formula & symmetry & system & measured & method & remark & result \\
\hline
tellurium tetraiodide (TeI$_4$) & P-1, No. 2 & Se$_\text{Te}$, sublattice concentration 1/6 & - & BEEF-vdW & doubtful: it includes the strain energy of another functional's geometry & substitution energy E$_{sub}$ 0.97 eV \\
CaC$_6$(10-10) & R-3m, No. 166 & 5.0-Å-thick slab & bulk CaC6 (R-3m): band gap = 0 eV (a metal, no gap) & hybrid DFT (HSE06) & - & calculated electronic band gap 0.00 eV \\
AgCu$_2$SnSe$_4$ & I-42m, No. 121 & neutral v$_\text{Sn}$, 32-atom supercell, elemental reference states & - & DFT (LDA) & doubtful: it includes the strain energy of another functional's geometry & formation energy 3.52 eV \\
WCr$_4$Al & F-43m, No. 216 & Co$_\text{Cr}$, sublattice concentration 1/16 & - & DFT (LDA) & - & mean density of states in a window of roughly ±0.4 eV centred on E$_F$ 0.861 states/eV per atom \\